Calculated properties

At the PBEsol on r2SCAN geometries level, a neutral Ru vacancy in Al₃Ru₂ [I4/mmm] (chemical potentials bounded by the elemental phases or spontaneous vacancy formation, competing compounds not considered) (remark: not checked against measurements) shows a formation energy under Ru-rich conditions of 2.42 eV and a formation energy under Al-rich conditions of 0.74 eV.
According to r2SCAN, an O atom (bonded to 1 In and 2 Ga; 2.99 Å from the defect) at an O vacancy (charge +2; the missing O was bonded to 2 In and 2 Ga; nearest metals In at 2.1 Å, Ga at 2.2 Å, In at 2.2 Å, Ga at 2.5 Å and Ga at 3.7 Å) in amorphous oxide of In and Ga in the atomic ratio 2:1 (remark: such values missed their lab check; a learned potential made the glass) has a NQCC C_Q for ¹⁷O of 3.99 MHz and an electric field gradient asymmetry parameter of 0.88.